First-principles data

orthorhombic Ta11Ru (space group Immm), (011) slab, top layer Ta, then Ru
functional: DFT-r2SCAN
work function: 3.9 eV

tetragonal VZn3 (space group P4/mmm), (100) slab, top layer 2 Zn, then VZn
functional: DFT-r2SCAN
work function: 3.9 eV

Er4Pt9Al24 (space group P-1), (010) surface, ending in PtAl over Al, Al, PtAl, 2 Al, Al, PtAl, Er, Al and PtAl2
functional: DFT-r2SCAN
work function: 4.6 eV

cubic Fe7Co (space group Im-3m), (211) slab, top layer 4 Fe, then Fe3Co
functional: DFT-r2SCAN
work function: 4.0 eV

SrB6 (space group Pm-3m), (100) surface, ending in Sr over B
functional: DFT-r2SCAN
work function: 2.9 eV
lab value: SrB6 (Pm-3m): work function = 2.7 eV (effective Richardson value, thermionic emission)

La2PdCu (space group Amm2), (001) surface, ending in La over Cu
functional: DFT-r2SCAN
work function: 2.5 eV

tetragonal PrNi2Ge2 (space group I4/mmm), (101) slab, top layer Ni, then Ge
functional: DFT-r2SCAN
work function: 4.8 eV

hexagonal ScPd2Zn3 (space group P6/mmm), (10-10) slab, top layer ScZn, then Pd
functional: DFT-r2SCAN
work function: 3.5 eV

hexagonal BaPt5 (space group P6/mmm), (0001) slab, top layer 3 Pt, then BaPt2
functional: DFT-r2SCAN
work function: 5.6 eV

monoclinic CoGe (space group C2/m), (510) surface, ending in Ge over Ge and 4 Co
functional: DFT-r2SCAN
work function: 4.8 eV

tetragonal La2Sc2Sn2O (space group I4/mmm), (103) slab, top layer a half-occupied layer of ScO, then Sn
functional: DFT-r2SCAN
work function: 3.5 eV

orthorhombic CaCu5Al7 (space group Imm2), (010) slab, top layer CaCuAl3, then Al
functional: DFT-r2SCAN
work function: 4.0 eV

TiCrAs2 (space group P-3m1), (10-10) surface, ending in As over Ti
functional: DFT-r2SCAN
work function: 5.0 eV

epsilon-NiIn, (0001) slab, top layer a half-occupied layer of In, then Ni3In
functional: DFT-r2SCAN
work function: 4.2 eV

cubic perovskite YRh3B, (111) slab, top layer B, then YRh3
functional: DFT-r2SCAN
work function: 4.7 eV

NiAs-type TiAs (space group P63/mmc), (10-11) slab, top layer Ti, then As
functional: DFT-r2SCAN
work function: 3.1 eV

Sc2ZrO (space group P63/mmc), (0001) surface, ending in half a plane of O over Sc
functional: DFT-r2SCAN
work function: 3.9 eV

CaHf2Rh3 (space group P4/mmm), (100) surface, ending in half a plane of Rh over CaHf2
functional: DFT-r2SCAN
work function: 3.6 eV

C15 TiCr2, (100) slab, top layer a half-occupied layer of Cr, then Ti
functional: DFT-r2SCAN
work function: 4.0 eV

Hf2NiAl8 (space group P4/mmm), (100) surface, ending in 5 Al over Hf2NiAl3
functional: DFT-r2SCAN
work function: 4.6 eV

cubic Mg13Al14 (space group Im-3m), (310) slab, top layer Al, then 2 Al (out of MgAl3), Mg, Mg2Al2, MgAl (out of MgAl3) and 2 Mg
functional: DFT-r2SCAN
work function: 3.9 eV

orthorhombic V6O13 (space group Fmmm), (013) slab, top layer O, then O and VO
functional: DFT-r2SCAN
work function: 5.2 eV

hexagonal CoRu7 (space group P-6m2), (10-11) slab, top layer 2 Ru, then 2 Ru and CoRu
functional: DFT-r2SCAN
work function: 4.6 eV

hexagonal ZrMn6GaSn5 (space group P-6m2), (10-11) slab, top layer GaSn, then 3 Mn
functional: DFT-r2SCAN
work function: 4.3 eV

BaMg4Zn (space group Pmma), (100) surface, ending in Mg over Mg and BaMgZn
functional: DFT-r2SCAN
work function: 3.4 eV

Ti4GeC3 MAX phase, (0001) slab, top layer Ge, then Ti
functional: DFT-r2SCAN
work function: 5.6 eV

B11 ZrAg, (101) slab, top layer Ag, then Ag
functional: DFT-r2SCAN
work function: 4.0 eV

Y2Ni3RhGa4 (space group P-4m2), (112) surface, ending in NiGa over Y2NiRhGa2
functional: DFT-r2SCAN
work function: 4.1 eV

hexagonal YAg2Zn3 (space group P6/mmm), (10-11) slab, top layer YZn2, then Ag
functional: DFT-r2SCAN
work function: 3.6 eV

A15 Nb3In, (100) slab, top layer Nb, then Nb2In
functional: DFT-r2SCAN
work function: 3.7 eV

Sn2Te3 (space group Pnma), (101) surface, ending in half a plane of Te over Te, half a plane of Te and Sn
functional: r2SCAN+rVV10
work function: 5.0 eV

orthorhombic YMg5Rh6 (space group Cmmm), (010) slab, top layer Mg2Rh2, then YMgRh2
functional: DFT-r2SCAN
work function: 4.2 eV